When Sb_Pb (site 3 of 4) in Pb4SeTe3 (space group Pm) (on 1 of 16 sublattice sites) is calculated with DFT-PBEsol, the ΔE_sub is 1.11 eV. We ran BEEF-vdW on Au substituting for Ag (site 1 of 2) in Ag2CuAsS4 (space group I-4) (1 in 8) (remark: doubtful: it includes the strain energy of another functional's geometry) and found that its ΔE_sub is 0.62 eV.